Simulation summary

r2SCAN+rVV10 gives the band of the bend of OH bonded to Si (mixed with the Si-O stretch of OH bonded to Si; motion of the slab's own bonds; the 3rd highest in wavenumber of 3 such; one mode per cell) at the reacting site after the step Hf-O-H* + ZnEt2 → Hf-O-ZnEt* + C2H6 (earlier: HfCl4 binds at O-H and loses Cl as HCl, then H2O replaces the grafted group's Cl with OH, releasing HCl (three times)) on OH-terminated α-cristobalite SiO$_2$(101) with 4.9 single Si-OH groups per nm² (1.6 nm² cell) (remark: such values missed their lab check in r2SCAN+rVV10; the product may have lower forms) a harmonic vibrational frequency of 877 cm-1.

TASK on r2SCAN+rVV10 geometries predicts that (001)-oriented polar orthorhombic Hf$_{0.5}$Zr$_{0.5}$O$_2$ (space group Pca2_1) between short-circuited (110)-oriented molybdenum electrodes (8 cation planes thick, ordered alloy, bcc Mo strained to fit the film, abrupt single-domain model, polarization counted from cubic fluorite, with Ta in place of all the outermost cations and 1/2 O added for each outermost cation at its top interface) (remark: not checked against measurements; such voltages were far off in lab checks, mostly with the wrong sign) has a V$_{built}$-in (top-electrode minus bottom-electrode electron barrier, zero electric displacement) of 0.26 V.

optB88-vdW on rev-vdW-DF2 geometries predicts that an ordered monolayer of the sulfonic acid C4H10O3S (R-SO3H → RSO3* + H*, R = butyl, H* on a surface anion) on bare MgO(100) (3.79 molecules per nm², 1 per cell) (remark: this kind of calculation missed its lab check; such changes were mostly too negative) has a Φ$_{coated}$ − Φ$_{uncoated}$ (step in E$_{vac}$ at zero band bending) of 1.89 eV.

PW6B95-D3(BJ)//ωB97X-D3(BJ) gives the gas-phase ligand exchange Ru(C2H5)Cp(CO)2 + GeH4 → RuHCp(CO)2 + GeH3CH2CH3 (remark: not checked against measurements; part of the path wasn't followed, so the barrier may be higher) an enthalpy of the singlet transition state relative to the separated reactants at 298 K of 185.2 kJ mol⁻¹.

HISS gives a vacancy of Hf next to a vacancy of O in monoclinic HfO2 [P21/c] (on the O site with 3 Hf neighbours at a mean 2.08 Å, net spin 0 μB at charge -2 and 1 μB at charge -3, in a metastable form at charge -3) (remark: from an extrapolated curve; such barriers missed their lab check, and real ones can be far lower) a non-radiative electron-capture barrier by Marcus theory, starting from charge state -2 of 0.12 eV.

r2SCAN with HSE06 band edges predicts that a substitutional Ge impurity at the Ga site in AlGa$_7$As$_8$ [F$\bar{4}$3m] (an ordered alloy, on the 4a site with 4 As neighbours at a mean 2.46 Å, in the growth that favours it most, with chemical potentials relative to the elements of -0.05 eV for Ge and -0.83 eV for Ga) (remark: not checked against measurements) has a defect formation energy at the valence band maximum (q = +1) of -0.40 eV, a defect formation energy at the valence band maximum (q = -1) of 3.04 eV and a defect formation energy at mid-gap of 0.35 eV.

RPBE//r2SCAN+rVV10 gives the reaction SbH3(g) → SbH2* + H* (dissociative adsorption; SbH2 goes to the In atom and H to the P atom) at the two atoms of one dimer (bare In and bare P) on clean InP(001)-2×4 with heterodimers (2.77 nm² cell) (remark: not checked against measurements) a binding energy of the reactant to the surface (negative if bound) of -0.02 eV and an energy of reaction from isolated reactants to product of -0.88 eV.

LAK on r2SCAN geometries predicts that an O atom (bonded to 1 In and 3 Zn; 2.93 Å from the defect) at an O vacancy (charge 0; the missing O was bonded to 1 In, 1 Ga and 1 Zn; nearest metals Zn at 2.1 Å, In at 2.3 Å, Ga at 2.5 Å, Ga at 2.6 Å and Zn at 3.2 Å) in amorphous phase of In-Ga-Zn-O with 3:2:1 cation stoichiometry (remark: such values missed their lab check; a learned potential made the glass) has a ¹⁷O quadrupole coupling constant (C_Q) of 2.60 MHz.

HSE06 gives Pt migration by the interstitial mechanism in C [Fd-3m] (path: the lowest for long-range travel, charge 0) (remark: a rival form or path lies close; the same calculation in r2SCAN missed its lab check) a lowest eigenvalue of the saddle-point elastic dipole tensor relative to the orientation-averaged ground state (positive for lattice expansion) of -18.7 eV, a ΔP$_2$ (ΔP$_1$ ≤ ΔP$_2$ ≤ ΔP$_3$), principal values of the saddle-point elastic dipole minus the orientation-averaged ground-state dipole, positive = expansive of -4.4 eV and a largest principal value of the saddle-point elastic dipole tensor relative to the orientationally averaged ground-state dipole tensor (positive for lattice expansion) of 32.8 eV.

PBEsol on r2SCAN geometries predicts that a substitutional Os impurity at the Ir site in iridium monosilicide (IrSi) [Pnma] (remark: not checked against measurements) has a dissolution energy of Os with elemental bulk Os and Ir as reference states of 0.89 eV.

rev-vdW-DF2 on r2SCAN+rVV10 geometries predicts that the reaction As-Se + HF → As-F + H-Se of one molecule with one As-Se bond in amorphous As2Se3 (at one 2.41 Å bond picked as typical, with the attacked As bonded to 3 Se, and the leaving Se to 2 As at an angle of 94° to the bond) (remark: the same calculation in r2SCAN+rVV10 missed its lab check on reaction energies; a learned potential made the glass) has an E(product) − E(empty glass) − E(free molecule) of 0.41 eV.

LAK ΔSCF on r2SCAN geometries gives a Zn atom (neighbours O at 1.93, 1.96, 2.00 and 2.01 Å; nearest metal Zn at 2.77 Å; 2.16 Å from the defect) at an O vacancy (charge +2; the missing O was bonded to 2 Ga and 2 Zn; nearest metals Ga at 2.1 Å, Zn at 2.2 Å, Zn at 2.4 Å, Ga at 2.4 Å and Zn at 3.2 Å) in amorphous In-Ga-Zn oxide (In:Ga:Zn = 2:1:3) (remark: not checked against measurements; a learned potential made the glass; without the cell's charged background, about 0.2 eV higher per unit of positive charge) a Zn 2p core-level binding energy shift relative to the Zn average in the defect-free film of 0.15 eV.

dielectric-dependent range-separated hybrid r2SCAN gives monolayer puckered GeS (free-standing) containing Se_S (remark: the defect holds the carrier little better than the perfect sheet does; one charge is never the lowest in HSE06 (negative U); such values missed their lab check) a charge-state transition level (0/1−) referenced to the VBM of 3.25 eV, a charge-state transition level (0/1−) under the CBM of 0.21 eV and a CTL (0/-1) w.r.t. vacuum of -2.89 eV.

detailed balance with unit sticking on optB88-vdW//rev-vdW-DF2 gives Al(CH3CH(CH2)CH3)2Cp/RuAl(110) (Al/Ru termination) (remark: the same calculation in rev-vdW-DF2 missed its lab check on binding energies; an adsorbate's ring lies on the surface, and has nearly left its metal) a log10 of the desorption rate constant in s⁻¹ at 200 °C of -13.9, a log10 of the desorption rate constant in s⁻¹ at 300 °C of -7.7 and a log10 of the desorption rate constant in s⁻¹ at 400 °C of -3.4.

ωB97X-D3(BJ) gives the reactant complex of the gas-phase addition Mo((CH3)3CN)2(N(CH3)2)2 + N2H4 → Mo((CH3)3CNH)((CH3)3CN)(N(CH3)2)2(NH2NH) (singlet) an entropy relative to the separated reactants at 298 K and 1 bar of -164.2 J/(mol K) and a net Hirshfeld charge on the first reactant moiety of 0.05 e.

LAK with a full core hole on r2SCAN geometries predicts that an O atom (neighbours Ga at 1.82 Å (which has 4 O), In at 2.11 Å (6 O), In at 2.14 Å (6 O); 3.88 Å from the defect) at an O vacancy (charge 0; the missing O was bonded to 1 In and 2 Ga; nearest metals Ga at 1.6 Å, Ga at 1.8 Å, In at 2.2 Å, Ga at 3.2 Å and Ga at 3.5 Å) in amorphous indium gallium oxide with an atomic In:Ga ratio of 1:2 (remark: such values missed their lab check; a learned potential made the glass) has a defect-induced shift of the same atom's O K-edge onset of -0.43 eV and a shift in the center of gravity of the O K-edge absorption relative to the same atom without the defect of -0.16 eV.